DFT results

DFT-r2SCAN predicts that Ta₄C₃N (I4/mmm) has a theoretical band gap of 0.0 eV. DFT-r2SCAN gives intermetallic La₂Ir₃Ga (R3̄m) a theoretical band gap of 0.0 eV. DFT-r2SCAN gives Th₃Co₃Sb₄ (thorium cobalt antimonide) (I4̄3d) a theoretical band gap of 0.0 eV. DFT-r2SCAN predicts that intermetallic Au₃Cd₃In₄ (Im3̄m) (spin polarisation off) has a theoretical band gap of 0.0 eV. DFT-HSE06 predicts that RbNaLu₂O₄ (rubidium sodium lutetium oxide) (P6₃/mmc) has a theoretical band gap of 5.3 eV. DFT-HSE06 gives CdBeS₂ (cadmium beryllium sulfide) (Pna2₁) a theoretical band gap of 3.6 eV. DFT-HSE06 predicts that NaCrTiO₄ (sodium chromium titanium oxide) (Pmmn) has a theoretical band gap of 3.7 eV. DFT-HSE06 gives GeSiS₃ (P2₁/c) a theoretical band gap of 2.9 eV.